| compound | space group | case | method | remark | result |
|---|---|---|---|---|---|
| tetragonal PbTiO3 | P4mm | Cu on Ti's site | r2SCAN with HSE06 band edges | less sure for a partly filled d or f shell; the host's gap is unsure; this method missed its lab check | (-1/-2) level relative to the valence band maximum 0.69 eV; (-1/-2) level's depth below the conduction band minimum 2.37 eV; (-2/-3) level relative to the valence band maximum 2.08 eV; (-2/-3) level's depth below the conduction band minimum 0.97 eV |
| reaction Ru(dmbd)(CO)* → Ru(dmbd)* + CO* on Ru(10-11) | - | dmbd: 2,3-dimethylbutadiene | RPBE//rev-vdW-DF2 | this method puts whole depositions too far uphill | ΔE of reaction with adsorbates at infinite separation -0.04 eV |
| single Cu adatom on uncoated InP(110) | - | - | rev-vdW-DF2 | the same calculation in r2SCAN+rVV10 missed its lab check on metal adatoms | adsorption energy relative to the free atom (negative = bound) -2.234 eV |
| (2×1) reconstruction of clean Si(001) | - | band of the rock of SbH2 bonded to Si (one mode per cell) at the reacting site after the step SbH3(g) → SbH2* + H* (at the two atoms of one dimer (bare Si and bare Si)), 2.4 nm² cell | r2SCAN+rVV10 | not checked against measurements; this method's intensities are noisy on Si and Ge, and weak ones by twofold or more; the product may have lower forms | absolute IR intensity A per cell (E-field perpendicular to the surface) 3.7 km/mol |
| bare (001) surface of C54-TiSi₂ | - | surface Ti atom (bonded to 6 Si, and to N of the adsorbate; 0.1 Å below the adsorbate-free surface's top heavy atom) beside intact adsorbed N2, coverage 0.64 per nm² | RPBE ΔSCF on r2SCAN+rVV10 geometries | its lab check passed, but had no case like this; the thin slab distorts; the surface is metastable, as it has a lower form; its calibration, in a metal, may not carry over; a bond of the surface opens | binding energy of the Ti 2p3/2 photoemission line (zero at the Fermi level, calibrated using one measured line) 453.82 eV |
| amorphous Al2O3 with 7.2 OH per nm² | - | reaction [C2H5O]* + MoOCl4 → Cl* + [C2H5O]MoOCl3 at a full inhibitor layer of ethanol (bound by EtOH + OH* → C2H5O* + H2O; 5.4 per nm²), 1.11 nm² cell | optB88-vdW//r2SCAN+rVV10 | not checked against measurements; one patch of a glass that a learned potential made; the slab has a lower form | energy change of reaction from isolated reactants to adsorbed products -0.85 eV; overall energy change of reaction from isolated reactants to isolated products -0.47 eV |
| first transition state in the aqueous cleavage of the Si-H bond of SiH(SiH3)2-H (a cluster model of silicon) by water | - | 3 further explicit waters, in pure water, associative path; at this point: Si-O forms and 2 H transfers | B3LYP-D4/C-PCM | - | internuclear distance of the scissile Si–H bond to the leaving group 1.496 angstrom; imaginary frequency magnitude 303 cm^-1; interatomic distance r(Si-O) for the developing bond 1.957 angstrom; forming bond–leaving group bond angle 88 deg |
| gas-phase dissociative electron attachment e⁻ + Co(OMe) → Co⁻ + OCH3 | - | - | PBE0-D3(BJ)//ωB97X-D3(BJ) | not checked against measurements; a ground state's spin is unsure | thermochemical threshold at 0 K 1.92 eV |
| chlorine-on-oxygen substitutional defect in InGaZnO₄ (amorphous, low density, 5.53 g/cm³) | - | at an O site originally bonded to Ga at 1.81 Å, Ga at 1.90 Å, In at 2.14 Å | HSE06 (relaxed in HSE06) | a learned potential made the glass; not checked against measurements; one site in one model | ΔE for filling V_O with ½Cl₂ (q = 0 → +1, EF = E_CBM, negative if favorable) -1.64 eV; ΔE for filling V_O with ½Cl₂ (q = +2 → +1, EF = E_CBM, negative if favorable) -1.41 eV |
| amorphous oxide with a metal composition of In:Ga:Zn = 2:1:3 | - | O atom (bonded to 2 In and 1 Ga; 3.51 Å from the defect) at an O vacancy holding one H (charge -1; as H on metal; the missing O was bonded to 1 In, 2 Ga and 1 Zn; nearest metals Ga at 1.3 Å, In at 1.7 Å, Zn at 2.7 Å, Ga at 3.1 Å and Zn at 3.3 Å) | HSE06 on r2SCAN geometries | such values missed their lab check; a learned potential made the glass; metals trap two of the electrons, and in HSE06 such forms are almost never as stable as charge +1 | nuclear quadrupole coupling constant C_Q of ¹⁷O 4.60 MHz |
| gas-phase ion-pair formation e⁻ + MnMe(CO) → Mn(CO)⁺ + CH3⁻ + e⁻ | - | - | ωB97M-V//ωB97X-D3(BJ) | not checked against measurements; a structure keeps a stray imaginary mode | thermochemical threshold at 0 K 8.99 eV |
| P42/nmc tetragonal ZrO₂, Sc on 12.5% of cation sites, compensating O vacancies on 3.12% of O sites | - | stress-free, one quasi-random Zr28Sc4O62 cell | PBEsol | not checked against measurements | average high-frequency dielectric constant ε∞ 5.48 |
| hydroxylated monoclinic HfO₂ (1̄11) facet with 2.3 terminal OH and 2.3 μ-OH groups per nm² | - | C atom (bonded to 3 H and C; one of 2 alike) of intact adsorbed tricarbonyl(2,3-dimethylbutadiene)ruthenium, coverage 0.76 per nm² | r2SCAN on r2SCAN+rVV10 geometries | - | Bader atomic charge q(C) in the electronic ground state -0.03 e; QTAIM charge of C in the presence of the core hole, including the hole's charge -1.13 e; increase in the adsorbate's Bader electron population with the core hole (an overestimate of the charge transfer) 0.07; max–min spread in initial-state C 1s chemical shifts among like atoms 0.06 eV |
| CH₃CH on the mixed aluminum/nickel-terminated NiAl (110) surface | - | - | rev-vdW-DF2 | - | q_Bader(ads) -0.88 e; ΔΦ_ads at an area of 0.94 nm² per adsorbate -0.31 eV; wavenumber of the stiffest harmonic adsorbate mode 2985 cm^-1 |
| 1,3-dimethylimidazol-2-ylidene adsorbed on β-Si3N4(0001) with 6.0 F and 6.0 NH per nm² | - | coverage 0.67 per nm², intact | r2SCAN+rVV10 | not checked against measurements | energy of adsorption, negative when adsorption is favorable -0.62 eV |
| aqueous hydrolysis of the silicon model compound SiH₂(OH)-SiH(SiH₃)₂ at the Si-Si bond | - | 3 further explicit waters, in pure water, an alternative to the lowest path found, associative path | r2SCAN-D4/SMD//B3LYP-D4 | this method missed its lab check | ΔG‡ at 25 °C (maximum rise in G from the reactants or any prior minimum) 78.2 kJ/mol |